| crystal | symmetry | system | method | calculated band gap [eV] |
|---|---|---|---|---|
| AgZn₂InTe₄ | I-42m, tetragonal | - | r²SCANh | 1.58 |
| AgMg₂InSe₄ | Pmn2₁, orthorhombic | - | HSE | 2.23 |
| Mg₂Ga₂Te₅ | P-3m1, trigonal | start: HSE06 | GW (G0W0@HSE06) | 1.16 |
| NbTeSe | R3m, rhombohedral | - | vdW-DF3-opt2 | 0.00 |